Calculated properties

DFT (r2SCAN) predicts that Pt11In5 (space group P2/m) has a unit-cell edge length a of 5.693 Å, a unit cell dimension b of 4.076 Å and a length of lattice vector c of 11.40 Å.

HISS gives a Fe atom occupying a Pt lattice site in PtCu3 (space group Pm-3m) (25% Fe) (remark: doubtful: the run may have ended in a false, metastable or unconverged electronic or spin state) a near-Fermi-level density of states (DOS, window half-width ≈ 0.4 eV) of 0.210 states/eV per atom, a spin polarization ratio near the Fermi energy of -18.59 %, a total spin magnetic moment of the cell of 3.446 μB and a maximum local spin moment of 3.124 μB.

r2SCAN+D3(BJ)-ATM predicts that Ag substituting for Pd (next to 4 Pd and 8 Pt) in IrPt4Pd3 (space group C2/m) (1 in 12) has a near-Fermi-level density of states (DOS, window half-width ≈ 0.4 eV) of 1.340 states/eV per atom.

DFT (LDA) gives the (11-20) surface plane of Y2TeS (space group P63/mmc) (10.0 Å film) a near-Fermi-level density of states (DOS, window half-width ≈ 0.2 eV) of 0.648 states/eV per atom.

PET-OMat-S (machine-learned potential) gives a neutral Ga antisite on the P site (site 3 of 3) in Ga8P6AsSb (space group Amm2) (32-atom cell, from the pure elements) a formation energy E_f of 1.76 eV.

PET-OMat-S+D3(BJ) (machine-learned potential) gives the (010) surface plane of Rb2CdZn2S4 (space group C2/m) (3.9 Å film) a surface energy γ of 0.46 J/m^2.

r2SCAN+rVV10+SOC gives Sb substituting for Zr in ZrTiTe4 (space group P2/m) (1 in 4) (remark: doubtful: it includes the strain energy of another functional's geometry) a ΔE_sub of 3.14 eV.

MACE-MPA-0 (machine-learned potential) gives ScZr5Rh6 (space group Cmmm) (remark: without LO-TO splitting) a highest optical phonon frequency at Γ of 212 1/cm.